Calculated properties

## LaAuCu2 in R3m
r²SCAN results
formation energy: -0.38 eV per atom

## NbU2 in I4/mmm
r2SCAN+SOC results
remark: doubtful: it includes the strain energy of another functional's geometry
formation energy: 0.11 eV per atom

## Al4Nb2Lu in I4/mmm
optB88-vdW results
formation energy: -0.42 eV per atom

## Hf3Zr5Zn2 in Amm2
PET-OMat-S (machine-learned potential) results
formation energy: -0.09 eV per atom

## Fe5PdPt6 in Immm
GGA-PBEsol results
formation energy: -0.19 eV per atom

## LiNiAs in F-43m
mBEEF results
formation energy: -0.43 eV per atom

## PdAu2In4 in R-3m
N12 results
formation energy: -0.18 eV per atom

## Zr4TiCrN6 in C2/m
MACE-MPA-0 (machine-learned potential) results
formation energy: -1.36 eV per atom

## CaH2Te2 in P-3m1
r2SCAN+rVV10 results
formation energy: -0.56 eV per atom

## TiTa2Si3C6 in P3m1
GGA-PBEsol results
formation energy: -0.01 eV per atom

## HgCdMg4S6 in P1
WC results
remark: doubtful: it includes the strain energy of another functional's geometry
formation energy: -1.10 eV per atom

## La3NOS2 in C2/m
GGA-PBEsol results
formation energy: -2.43 eV per atom

## HgSnPb3S5 in R3m
r²SCAN results
formation energy: -0.49 eV per atom

## AuK4I2Cl in P-1
PET-MAD-S 1.6 (machine-learned potential) results
formation energy: -1.52 eV per atom

## Zn2Cd2Se3Te in P3m1
r²SCAN results
formation energy: -0.68 eV per atom

## Ga2Cu3Au3 in Pmmm
r²SCAN results
formation energy: -0.07 eV per atom

## TaZr3C2 in C2/m
OFR2 results
formation energy: -0.69 eV per atom

## GaRe5 in Cmmm
HSE results
remark: doubtful: it includes the strain energy of another functional's geometry
formation energy: 0.16 eV per atom

## AlCuAgCo in Pmmm
GGA-PBEsol results
formation energy: -0.06 eV per atom

## Ga5NiLa3 in P-62m
PET-OMat-S (machine-learned potential) results
formation energy: -0.58 eV per atom

## GaIn2PtZr4 in I4/mmm
r2SCAN+SOC results
remark: doubtful: it includes the strain energy of another functional's geometry
formation energy: -0.60 eV per atom

## CuAcTeO6 in P312
mBEEF results
formation energy: -1.92 eV per atom

## WScLaO6 in P312
GAM results
formation energy: -2.58 eV per atom

## Ga2Al2In3P2As5 in Cm
PET-OMat-S (machine-learned potential) results
formation energy: -0.33 eV per atom

## LuSiNO2 in Imma
r²SCAN results
formation energy: -2.53 eV per atom

## Pb4SrBaO6 in Amm2
GGA-PBEsol results
formation energy: -1.68 eV per atom

## PbTiBa2O6 in P4/mmm
LDA results
formation energy: -2.78 eV per atom

## InCuNi2 in Fm-3m
GGA-PBEsol results
formation energy: -0.06 eV per atom

## RbCaVI2Cl4 in C2, spins ferromagnetic
mBEEF results
remark: doubtful: it includes the strain energy of another functional's geometry
formation energy: -1.90 eV per atom

## ZnCuCoSr in R3m
LDA results
remark: doubtful: it includes the strain energy of another functional's geometry
formation energy: 0.12 eV per atom

## AlBNAs in P3m1
GGA-PBEsol results
formation energy: -0.38 eV per atom

## HgAsP in R3m
TM results
remark: doubtful: it includes the strain energy of another functional's geometry
formation energy: 0.07 eV per atom